DFT results

Compound	System	Method	Remark	Absolute IR intensity A per cell (E ∥ surface, both directions summed) [km/mol]
α-quartz SiO2(0001) with 9.7 geminal silanols per nm²	band of the antisymmetric Hf-Cl stretch of Cl bonded to Hf (2 modes per cell) at the reacting site after the step O-H* + HfCl4 → O-HfCl3* + HCl, 1.4 nm² cell	GGA-PBEsol	not checked against measurements; the product may have lower forms; less sure, as it couples to atoms that were held; rough, from few k-points	170